Simulation summary

At the r2SCAN+rVV10 level, the (110) surface of YScRuAg in P4mm (11.7 Å film) shows a work function φ of 3.71 eV. According to DFT (r2SCAN), a Pt atom occupying an Ir lattice site in Ir2Hf2La in I4/mmm, #139 (10% Pt) has an electronic DOS in a window of about ±0.4 eV centered on the Fermi energy of 0.759 states/eV per atom. According to PET-OMat-S (machine-learned potential), Al2Sr in P6/mmm, #191 has a volume per atom of 27.2 Å³/atom. At the EAM (force field) level, CuNiPd in I4mm, #107 shows a G_VRH of 43.27 GPa, a polycrystalline Young's modulus (Hill) of 117.0 GPa, a C11 of 200.4 GPa, a C12 of 75.90 GPa, a C13 of 119.6 GPa and a C33 of 157.5 GPa. According to DFT (r2SCAN), a neutral Sn interstitial in NbSnPt2S8 in C2/m (24-atom cell) (remark: doubtful: the average over energy may be far from the value at the Fermi level itself, and can even change the other way) has an electronic DOS in a window of about ±0.4 eV centered on the Fermi energy of 0.327 states/eV per atom. At the r2SCAN+SOC level, TaCu2Zn3 in P4/mmm shows an electronic DOS in a window of about ±0.2 eV centered on the Fermi energy of 0.337 states/eV per atom. At the HISS level, a neutral Pt vacancy (site 5 of 5) in NbMnPt14 in P4/mmm (32-atom cell) (remark: doubtful) shows a total spin moment m_s of the cell of 16.04 μ_B. According to DFT (PBEsol), the (110) CrMo4V8 surface in C2/m, #12 (7.6 Å film) has a surface energy σ of 3.28 J m⁻². At the DFT (r2SCAN) level, the (311) Cu3Au-type Pt3V surface (5.8 Å film) shows an electronic DOS in a window of about ±0.2 eV centered on the Fermi energy of 0.913 states/eV per atom, a near-E_F spin polarization of 37.94 % and a largest local spin magnetic moment μ_spin of 1.826 μ_B. According to MACE-MPA-0 (machine-learned potential), Hf5Mn4Ru in P4/mmm (remark: without LO-TO splitting) has a maximum zone-center phonon frequency (no LO-TO splitting) of 222 cm^-1. According to DFT (PBEsol), S substituting for F in SrPdF6 in R-3m (1 in 24) has an a of 7.481 Å, a unit-cell parameter c of 6.911 Å, a mean separation between the doped site and its nearest neighbour (NN) of 2.202 Å and a relative change in volume per atom of 4.555 %. At the PET-OMAD-S (machine-learned potential) level, Pb5S4Te in Immm, #71 (remark: without LO-TO splitting) shows a maximum zone-center phonon frequency (no LO-TO splitting) of 209 cm^-1. At the DFT (r2SCAN) level, Ga4ZnPt3Y2 in P-4m2, #115 shows an a of 4.139 Å and a unit-cell parameter c of 10.69 Å. At the DFT (r2SCAN) level, the (100) Sn2Sc2Mg surface in P4/mbm, #127 (7.4 Å film) shows an electronic DOS in a window of about ±0.2 eV centered on the Fermi energy of 0.604 states/eV per atom. At the r2SCAN+rVV10 level, a Ba atom occupying a Cs lattice site (18-fold site) in Fe2Cs6O5 in Cm, #8 (1 in 12) (remark: doubtful: the moment doesn't fit the electron count, so bands are partly filled on this k-mesh) shows a total spin moment m_s of the cell of 0.555 μ_B and a largest local spin magnetic moment μ_spin of 3.445 μ_B. At the DFT (PBEsol) level, a Cu atom occupying a Zn lattice site (site 4 of 5) in Zn5Mg3S5Se3 in Pm, #6 (1 in 10) (remark: doubtful: the moment doesn't fit the electron count, so bands are partly filled on this k-mesh) shows a calculated maximum bandgap in the neighbourhood of the Fermi energy of 1.405 eV and a calculated energy gap between occupied and unoccupied states of 0.000 eV. According to MACE-MPA-0 (machine-learned potential), Ga2Zn2LaCa2 in R-3m, #166 (remark: without LO-TO splitting) has a maximum zone-center phonon frequency (no LO-TO splitting) of 167 cm^-1. At the DFT (PBEsol) level, the (11-20) Al3Cu3Ir2 surface in P3m1, #156 (10.4 Å film) shows a work function φ of 4.77 eV. According to DFT (r2SCAN), a neutral Au monovacancy in Cu4Au in C2/m, #12 (30-atom cell) has an electronic DOS in a window of about ±0.4 eV centered on the Fermi energy of 0.283 states/eV per atom. According to rVV10, a neutral Ti monovacancy in Co2TiSe3 in P21/m, #11 (24-atom cell) has an electronic DOS in a window of about ±0.4 eV centered on the Fermi energy of 0.910 states/eV per atom, a near-E_F spin polarization of -7.19 %, a total spin moment m_s of the cell of 6.82 μ_B and a largest local spin magnetic moment μ_spin of 1.427 μ_B. At the r2SCAN+D3(BJ) level, the (101) Ta2Ge surface in I4/mcm, #140 (4.0 Å film) shows an electronic DOS in a window of about ±0.2 eV centered on the Fermi energy of 0.718 states/eV per atom. According to HISS, Ag2Pt in P-3m1, #164 has a calculated E_g of 0.00 eV. At the DFT (PBEsol) level, neutral antisite Pt on the Hf sublattice (site 1 of 2) in a sheet of PtHf3S8 (36-atom cell) shows a valence band maximum below the vacuum level of 6.12 eV. According to PET-OMAD-S (machine-learned potential), a W atom occupying a vanadium lattice site in VInCd2As4 in I-4, #82 (1 in 4) has an energy of substitution of 1.10 eV. At the hybrid DFT (HSE06) level, the (10-10) RhNaRb2Cl6 surface in P-3m1, #164 (6.0 Å film) shows a calculated E_g of 3.66 eV. According to PET-OMAD-S (machine-learned potential), MgCu5 in C2/m has a volume per atom of 12.3 Å³/atom. At the r2SCAN+rVV10 level, the (010) SrSbO2Cl surface in P21/m, #11 (12.5 Å film) shows a surface energy σ of 0.58 J m⁻². At the hybrid DFT (HSE06) level, CdRaSbF in P4/nmm, #129 shows a calculated maximum bandgap in the neighbourhood of the Fermi energy of 0.714 eV and a calculated energy gap between occupied and unoccupied states of 0.714 eV. At the DFT (PBEsol) level, the (001) NiAgO2 surface in C2/c, #15 (5.0 Å film) shows a surface energy σ of 0.58 J m⁻². According to MVS, CaBa5 in Amm2, #38 has an electronic DOS in a window of about ±0.2 eV centered on the Fermi energy of 1.306 states/eV per atom. At the WC level, AlAuNb in P63/mmc, #194 shows an electronic DOS in a window of about ±0.4 eV centered on the Fermi energy of 0.721 states/eV per atom. At the vdW-DF-cx level, Co substituting for Ge in GeS2 in P42/nmc (1 in 8) (remark: doubtful: the moment doesn't fit the electron count, so bands are partly filled on this k-mesh) shows a total spin moment m_s of the cell of 3.224 μ_B and a largest local spin magnetic moment μ_spin of 1.831 μ_B.